According to optB88-vdW//rev-vdW-DF2, the reaction (CH3)3CNH2* → CH3C(CH2)(CH3)NH2* + H* on Ru(0001) precovered with 1.9 (Cp) per nm² (1.59 nm² cell) (remark: the same calculation in rev-vdW-DF2 missed its lab check on clean surfaces' barriers) has a forward barrier E$_a$,fwd, referenced to the adsorbed reactant of 0.78 eV.